Calculated properties

4H-SiC, C-site F paired with Si-site Sc (F(C)–Sc(Si)), 4H polytype, charge +1, spin 1/2, on the hexagonal site of C and the quasi-cubic site of Si, about Cs symmetry, nucleus: Si with 3 C at 1.85 to 1.86 Å, with the most spin by r2SCAN on HSE06 geometries -> net spin on the atom (in its Voronoi cell) 0.437 electrons
HfZrO4 in Pc, No. 7, O-site N paired with O-site N (N(O)–N(O)), polar orthorhombic phase, Hf and Zr in alternate (001) planes, charge -1, spin 1/2, on the O site with 2 Hf and 1 Zr at a mean 2.11 Å and the O site with 2 Hf and 2 Zr at a mean 2.19 Å, about C1 symmetry, nucleus: Hf with 1 N at 2.10 Å and 6 O at 2.11 to 2.25 Å, 2.1 Å from the atom with the most spin by PBEsol on HSE06 geometries (remark: this charge is never the stable one) -> net spin on the atom (in its Voronoi cell) 0.002 electrons
cassiterite (SnO2), Sn-site Bi (Bi(Sn)), charge 0, spin 1/2, about D2h symmetry, nucleus: Sn with 6 O at 2.06 to 2.07 Å, 5.73 Å from the atom with the most spin, mean of 8 alike by r2SCAN on HSE06 geometries -> net spin on the atom (in its Voronoi cell) 0.001 electrons
monoclinic HfO2, Hf-site W paired with a vacancy on the O sublattice (W(Hf)–V(O)), charge -2, spin 1, on the O site with 3 Hf at a mean 2.08 Å, about C1 symmetry, nucleus: Hf with 7 O at 2.04 to 2.25 Å, 3.83 Å from the atom with the most spin by PBEsol on HSE06 geometries (remark: the ground state is unsure) -> net spin on the atom (in its Voronoi cell) 0.007 electrons
GaN, Ga-site Cd paired with Ga-site Ge (Cd(Ga)–Ge(Ga)), charge +1, spin 1/2, about C1 symmetry, nucleus: Cd with 4 N at 2.13 to 2.27 Å, part of the defect, 2.27 Å from the atom with the most spin by PBEsol on HSE06 geometries -> net spin on the atom (in its Voronoi cell) 0.035 electrons
Si, substitutional S paired with substitutional Sb (S(Si)–Sb(Si)), charge 0, spin 1/2, about C3v symmetry, nucleus: Si with 1 S at 2.31 Å and 3 Si at 2.33 to 2.35 Å, with the most spin, mean of 3 alike by PBEsol on HSE06 geometries (remark: the cell is far too small for this state) -> net spin on the atom (in its Voronoi cell) 0.069 electrons
AlN, Al-site Ca paired with a vacancy on the N sublattice (Ca(Al)–V(N)), charge +1, spin 1/2, about Cs symmetry, nucleus: Al with 4 N at 1.87 to 1.93 Å, 2.97 Å from the atom with the most spin, mean of 2 alike by HSE06 -> net spin on the atom (in its Voronoi cell) 0.003 electrons, net s spin on the atom (in its PAW sphere) 0.001 electrons, net p spin on the atom (in its PAW sphere) 0.001 electrons
hexagonal La2O3 in P-3m1, N on O's site next to N on O's site, charge +2, spin 1, on the O site with 6 La at a mean 2.73 Å and the O site with 4 La at a mean 2.39 Å, about Cs symmetry, nucleus: La with 6 O at 2.31 to 2.86 Å and 1 N at 2.70 Å, 2.7 Å from the atom with the most spin, mean of 2 alike by DD-PBE0 on HSE06 geometries -> net spin on the atom (in its Voronoi cell) 0.034 electrons